Computed values

HISS predicts that interstitial-type O defect near the boundary of non-crystalline Al2O3 on non-crystalline InGaZnO4 (5.0 Å from interface 2 in a-Al2O3, bonded to 1 O for q = +2 and to 3 Al for q = -2, E_F at the VBM of a-InGaZnO4, relative to O2 molecules) (remark: one site in one model; not checked against measurements) has a formation energy (q = 0) of 0.60 eV.

DFT (r2SCAN) gives interstitial-type O defect near the boundary of non-crystalline La2O3 on non-crystalline SiO2 (1.8 Å into amorphous La2O3 from interface 1, bonded to 4 La at charge +2 and to 4 La at charge -2, E_F at the VBM of amorphous La2O3, O2 molecule reference) (remark: one site in one model; the defect moves or rebonds away from this site; not converged with the cell's size; not checked against measurements) a formation energy (q = +1) of -0.77 eV and a formation energy (q = 0) of -0.55 eV.

hybrid DFT (HSE06) gives interstitial hydrogen in amorphous gallium tin zinc oxide (Ga:Sn:Zn = 1:2:4) (mean over 4 sites with 1 Sn + 1 Zn around the site, Fermi level at the conduction band minimum, against ½H2) (remark: a learned potential made the glass; not checked against measurements) an energy of formation at charge -1, taking only the hydride form for charge -1 of 0.83 eV.

rev-vdW-DF2 gives NH2NH* on Cl-precovered Ru(0001), 5.9 Cl nm⁻² (supercell area of 1.02 nm²) (remark: this method missed its lab check on clean surfaces) a reaction energy of formation from gaseous NH3 and gaseous H2 of 0.48 eV and an adsorption energy difference from the bare surface (positive if weaker) of 0.44 eV.

DD-PBE0 gives interstitial O in amorphous In-Ga oxide (In:Ga = 1:1) (at a site where it rests at charge 0 as a peroxide ion, with O bonded to Ga at 1.94 Å, In at 2.27 Å, and O bonded to Ga at 1.89 Å, Ga at 2.07 Å, Fermi level at the conduction band minimum, against ½O2) (remark: a learned potential made the glass; not checked against measurements, and a related check on crystals missed; one site in one model) a defect formation energy, q = 0 of 0.80 eV and a defect formation energy, q = -2 of -1.25 eV.

DFT (r2SCAN) gives an O vacancy near the amorphous Al2O3/β-Ga2O3(-201) interface (3.4 Å into the amorphous Al2O3 from interface 1, at a site bonded to 3 Al, Fermi level at the VBM of β-Ga2O3, against O2 molecules) (remark: one site in one model; not checked against measurements) a formation energy (q = +1) of 3.23 eV and a formation energy (q = 0) of 6.09 eV.

r2SCAN+rVV10//rev-vdW-DF2 gives SiHI2 adsorbed on Sc/Si-terminated ScSi(010) (axes c < a < b) (remark: the same calculation in rev-vdW-DF2 missed its lab check; some starts fell apart, so it may be short-lived) a reaction energy to form it from the gases HI, SiH4 and H2 of -3.96 eV.

optB86b-vdW on r2SCAN geometries gives a neutral Mo vacancy in Mo3Al (Pm-3n) (remark: not checked against measurements) a formation energy referenced to bulk Mo of 3.20 eV.

HISS gives an Al vacancy near the interface of Si3N4 on polar Al0.25Ga0.75N surfaces (5.8 Å into the Al0.25Ga0.75N from interface 1, the metal face, (0001), of Al0.25Ga0.75N against Si3N4, at a site bonded to 4 N, Fermi level at the VBM of Al0.25Ga0.75N, against fcc Al) (remark: one site in one model; a broken-symmetry spin state; a hybrid's energy for a metal is a doubtful reference; not checked against measurements) a formation energy (q = +1) of 8.55 eV.

HISS predicts that Cu_i near the SiO2/Si3N4 interface (0.5 Å into the amorphous SiO2 from interface 2, bonded to 2 N + 2 O at charge +2, bonded to 1 N + 1 O + 2 Si at charge -1, Fermi level at the VBM of amorphous Si3N4, against fcc Cu) (remark: one site in one model; a hybrid's energy for a metal is a doubtful reference; not checked against measurements) has a formation energy (q = +2) of -0.66 eV and a formation energy (q = 0) of 3.41 eV.

rev-vdW-DF2 predicts that Al(CH3)2 adsorbed on Al/Ir-terminated IrAl(110) precovered with 7.8 Cl per nm² (1.02 nm² cell) (remark: this method missed its lab check on clean surfaces) has a formation energy with Al(s), CH4(g) and H2(g) as reference states of -0.17 eV.

DFT (r2SCAN) gives interstitial oxygen close to the interface between Al2SiO5 and GaN(0001) (0.0 Å into the amorphous Al2SiO5 from interface 2, the N face, (000-1), of GaN against Al2SiO5, bonded to 1 Al + 3 Ga at charge +2, bonded to 1 Ga + 2 Si at charge -2, Fermi level at the VBM of GaN, against O2 molecules) (remark: one site in one model; its depth differs with its charge; not checked against measurements) a formation energy (q = +1) of -0.01 eV.

hybrid DFT (HSE06) gives an O vacancy near the amorphous SiO2/β-Ga2O3(010) interface (4.3 Å into the amorphous SiO2 from interface 1, at a site bonded to 2 Si, Fermi level at the VBM of β-Ga2O3, against O2 molecules) (remark: one site in one model; not checked against measurements) a formation energy (q = +1) of 3.73 eV and a formation energy (q = 0) of 5.01 eV.

r2SCAN+rVV10//rev-vdW-DF2 gives CH3CH2O adsorbed on Mo(110) precovered with 2.3 (EtCp) per nm² (1.75 nm² cell) (remark: the same calculation in rev-vdW-DF2 missed its lab check on clean surfaces) a reaction energy to form it from the gases CH4, H2O and H2 of 0.23 eV.

HISS gives self-trapped holes (a peroxide at charge +2) in amorphous Ga-Zn oxide (Ga:Zn = 1:5) (site: O at the VBM (atoms within a few Å), original neighbours Ga 1.89 Å, Zn 2.02 Å, Zn 2.08 Å, Zn 2.16 Å, E_F at E_CBM, vs. perfect film) (remark: a learned potential made the glass; not checked against measurements, and a related check on crystals missed; one site in one model) a defect formation energy, q = +2 of 3.66 eV.

r2SCAN+rVV10 gives a W vacancy near the interface of amorphous HfO2 on monolayer WSe2 (3.2 Å into the monolayer WSe2 from interface 1, at a site bonded to 6 Se, Fermi level at the VBM of monolayer WSe2, against bcc W) (remark: one site in one model; the carrier is trapped on other atoms nearby; not converged with the cell's size; a broken-symmetry spin state; not checked against measurements) a formation energy (q = -4) of 7.73 eV.